{"formula": "K₂HgSe₂", "sg": "C2/m, no. 12", "xc": "r2SCAN+rVV10", "magnetic moment per atom [μ_B/atom]": 0.00}
{"formula": "K2NaInP2", "sg": "Ibam", "xc": "DFT-PBE", "magnetic moment per atom [μ_B/atom]": 0.00}
{"formula": "Cs₂Zn₃Se₄", "sg": "Ibam, no. 72", "xc": "hybrid DFT (HSE06)", "magnetic moment per atom [μ_B/atom]": 0.00}
{"formula": "Eu₂HIF₂", "sg": "P-3m1, no. 164", "xc": "r2SCAN+rVV10", "magnetic moment per atom [μ_B/atom]": 2.33}
{"formula": "ordered Cs₀.₅Rb₀.₅PdF₃", "sg": "Fm-3m, no. 225", "xc": "r2SCAN+rVV10", "magnetic moment per atom [μ_B/atom]": 0.00}
{"formula": "Ti₂VSi₄Sb₂", "sg": "Cmcm, no. 63", "xc": "DFT-PBE", "magnetic moment per atom [μ_B/atom]": 0.00}
{"formula": "NaTlSn₂", "sg": "C222₁, no. 20", "xc": "DFT (r2SCAN)", "magnetic moment per atom [μ_B/atom]": 0.00}
{"formula": "La₂CrReO₈", "sg": "P-1, no. 2", "xc": "DFT (r2SCAN)", "magnetic moment per atom [μ_B/atom]": 0.00}
{"formula": "Rb₂LiVCl₆", "sg": "P-3m1, no. 164", "xc": "r2SCAN+rVV10", "remark": "the magnetic order is undecided", "magnetic moment per atom [μ_B/atom]": 0.00}
{"formula": "Sr₂Co₂O₅", "sg": "Amm2, no. 38", "xc": "hybrid DFT (HSE06)", "magnetic moment per atom [μ_B/atom]": 0.11}
{"formula": "CsTeF₇", "sg": "R3, no. 146", "xc": "DFT (r2SCAN)", "magnetic moment per atom [μ_B/atom]": 0.00}
{"formula": "Ca₃GeO", "sg": "Pnma, no. 62", "xc": "DFT (r2SCAN)", "magnetic moment per atom [μ_B/atom]": 0.00}
{"formula": "KNa₂Cu₃Te₃", "sg": "P4/nmm, no. 129", "xc": "r2SCAN+rVV10", "magnetic moment per atom [μ_B/atom]": 0.00}
{"formula": "Ag₇V₂O₂Cl₉", "sg": "Immm, no. 71", "xc": "r2SCAN+U+rVV10", "magnetic moment per atom [μ_B/atom]": 0.00}
{"formula": "Lu₂ZrO₃F₄", "sg": "Aem2, no. 39", "xc": "DFT (r2SCAN)", "magnetic moment per atom [μ_B/atom]": 0.00}
{"formula": "LiMgF₃", "sg": "R3c, no. 161", "xc": "DFT (r2SCAN)", "magnetic moment per atom [μ_B/atom]": 0.00}